DFT results

- CdV$_5$C$_2$ (Immm): r2SCAN+rVV10 density of states within about 0.2 eV of the Fermi level 0.513 states/eV per atom
- tantalum(IV) carbide (Cmcm): DFT (PBEsol) theoretical band gap 0.0 eV